| Compound | System | Functional | Remark | Result |
|---|---|---|---|---|
| amorphous indium-gallium oxide (1:2 In:Ga) | O atom (bonded to 2 In and 1 Ga at 1.86 to 2.19 Å), quenched structure 1, no defects | LAK on r2SCAN geometries | such values missed their lab check; a learned potential made the glass | C_Q(¹⁷O) 3.90 MHz |
| amorphous gallium-zinc oxide (1:1 Ga:Zn) | O atom (bonded to 1 Ga and 2 Zn; 3.47 Å from the defect) at an O vacancy (charge 0; the missing O was bonded to 2 Ga and 2 Zn; nearest metals Ga at 1.4 Å, Ga at 1.6 Å, Zn at 2.3 Å, Zn at 2.8 Å and Zn at 2.9 Å) | LAK on r2SCAN geometries | such values missed their lab check; a learned potential made the glass | C_Q(¹⁷O) -4.34 MHz |
| non-crystalline In–Ga–Zn oxide with [In]:[Ga]:[Zn] = 1:3:2 | O atom (bonded to 1 In and 2 Ga at 1.84 to 2.14 Å) (the higher in coupling of 2 such), quenched structure 5, no defects | LAK on r2SCAN geometries | such values missed their lab check; a learned potential made the glass | C_Q(¹⁷O) 5.89 MHz |
| non-crystalline In–Ga–Zn oxide with [In]:[Ga]:[Zn] = 10:1:1 | O atom (bonded to 3 In at 2.09 to 2.30 Å), quenched structure 4, no defects | r2SCAN meta-GGA | such values missed their lab check; a learned potential made the glass | C_Q(¹⁷O) 5.03 MHz; η (EFG) 0.69 |
| amorphous indium-gallium oxide (1:5 In:Ga) | O atom (bonded to 1 In and 2 Ga at 1.83 to 2.14 Å), quenched structure 2, no defects | r2SCAN meta-GGA | such values missed their lab check; a learned potential made the glass | C_Q(¹⁷O) 5.65 MHz; η (EFG) 0.48 |
| amorphous In-Ga-Zn oxide (In:Ga:Zn = 3:1:2) | O atom (bonded to 2 In and 2 Zn; 3.54 Å from the defect) at an O vacancy (charge +2; the missing O was bonded to 3 In; nearest metals In at 2.1 Å, In at 2.2 Å, In at 2.6 Å, In at 2.7 Å and Zn at 3.6 Å) | LAK on r2SCAN geometries | such values missed their lab check; a learned potential made the glass | C_Q(¹⁷O) -1.93 MHz |
| non-crystalline In–Ga–Zn oxide with [In]:[Ga]:[Zn] = 5:1:6 | O atom (bonded to 1 In and 3 Zn; 3.04 Å from the defect) at an O vacancy (charge +2; the missing O was bonded to 2 In and 2 Zn; nearest metals Zn at 2.0 Å, Zn at 2.4 Å, In at 2.4 Å, In at 2.7 Å and Zn at 3.0 Å) | HSE06 on r2SCAN geometries | such values missed their lab check; a learned potential made the glass | C_Q(¹⁷O) -2.22 MHz |
| non-crystalline In–Ga–Zn oxide with [In]:[Ga]:[Zn] = 2:1:1 | O atom (bonded to 2 In, 1 Ga and 1 Zn; 2.76 Å from the defect) at interstitial H (charge -1; as a hydroxyl; nearest metals In at 2.5 Å, Zn at 2.5 Å, In at 2.6 Å, In at 2.6 Å and Zn at 2.7 Å) | LAK on r2SCAN geometries | such values missed their lab check; a learned potential made the glass; metals trap two of the electrons, and in HSE06 such forms are almost never as stable as charge +1 | C_Q(¹⁷O) 3.97 MHz |
| amorphous In-Ga-Zn oxide (In:Ga:Zn = 4:2:3) | O atom (bonded to 1 In and 2 Zn; 2.61 Å from the defect) at interstitial H (charge -1; as H on metal; nearest metals Zn at 1.7 Å, In at 2.0 Å, Zn at 2.4 Å, Ga at 3.2 Å and In at 3.2 Å) | r2SCAN meta-GGA | such values missed their lab check; a learned potential made the glass; usually not the lowest form at this charge | C_Q(¹⁷O) 4.00 MHz; η (EFG) 0.23 |
| amorphous InGaZnO4 | O atom (bonded to 2 In and 1 Ga; 3.48 Å from the defect) at an O vacancy holding one H (charge -1; as H on metal; the missing O was bonded to 3 In and 1 Ga; nearest metals Ga at 1.5 Å, Zn at 1.9 Å, Ga at 2.2 Å, Zn at 3.2 Å and Ga at 3.3 Å) | r2SCAN meta-GGA | such values missed their lab check; a learned potential made the glass; metals trap two of the electrons, and in HSE06 such forms are almost never as stable as charge +1 | C_Q(¹⁷O) 5.41 MHz; η (EFG) 0.51 |
| a-In2O3 | O atom (bonded to 3 In; 3.15 Å from the defect) at an O vacancy holding two H (charge +2; as one H on metal and a hydroxyl; the missing O was bonded to 4 In; nearest metals In at 2.0 Å, In at 2.3 Å, In at 2.4 Å, In at 3.0 Å and In at 3.7 Å) | HSE06 on r2SCAN geometries | such values missed their lab check; a learned potential made the glass | C_Q(¹⁷O) 4.67 MHz |
| amorphous In-Ga-Zn oxide (In:Ga:Zn = 5:1:3) | O atom (bonded to 2 In and 2 Zn; 2.58 Å from the defect) at an O vacancy (charge +2; the missing O was bonded to 2 In and 1 Zn; nearest metals Zn at 2.2 Å, In at 2.3 Å, In at 2.7 Å, Zn at 3.2 Å and In at 3.3 Å) | HSE06 on r2SCAN geometries | such values missed their lab check; a learned potential made the glass | C_Q(¹⁷O) 3.76 MHz |
| amorphous indium-gallium oxide (3:1 In:Ga) | O atom (bonded to 1 In and 2 Ga; 2.98 Å from the defect) at an O vacancy (charge +2; the missing O was bonded to 1 In and 2 Ga; nearest metals Ga at 2.0 Å, Ga at 2.1 Å, In at 2.2 Å, Ga at 3.2 Å and In at 3.2 Å) | LAK on r2SCAN geometries | such values missed their lab check; a learned potential made the glass; the sign means little, as η is near 1 | C_Q(¹⁷O) 4.29 MHz |
| non-crystalline In–Ga–Zn oxide with [In]:[Ga]:[Zn] = 1:1:4 | O atom (bonded to 1 In, 1 Ga and 2 Zn at 1.81 to 2.44 Å), quenched structure 3, no defects | HSE06 on r2SCAN geometries | such values missed their lab check; a learned potential made the glass | C_Q(¹⁷O) 3.97 MHz |
| non-crystalline In–Ga–Zn oxide with [In]:[Ga]:[Zn] = 1:3:6 | O atom (bonded to 1 Ga and 3 Zn; 3.03 Å from the defect) at an O vacancy (charge +2; the missing O was bonded to 1 Ga and 3 Zn; nearest metals Zn at 2.0 Å, Zn at 2.5 Å, Zn at 2.7 Å, Ga at 2.8 Å and Ga at 3.1 Å) | HSE06 on r2SCAN geometries | such values missed their lab check; a learned potential made the glass; includes a lasting rearrangement of the glass | C_Q(¹⁷O) 2.75 MHz |
| non-crystalline In–Ga–Zn oxide with [In]:[Ga]:[Zn] = 2:1:3 | O atom (bonded to 1 In and 2 Zn at 1.84 to 2.09 Å), quenched structure 2, no defects | HSE06 on r2SCAN geometries | such values missed their lab check; a learned potential made the glass | C_Q(¹⁷O) 5.77 MHz |